DFT results

| formula | symmetry | system | method | mean atomic volume [A^3/atom] |
|---|---|---|---|---|
| trigonal Al₂Zr₄CN | P3̄m1 | biaxial ε∥ = +1.2%, (0001) plane | PET-OMAD-S (machine-learned potential) | 16.7 |
| TiCoNi2Al2 | Amm2 | at 8 GPa | DFT-PBEsol | 11.7 |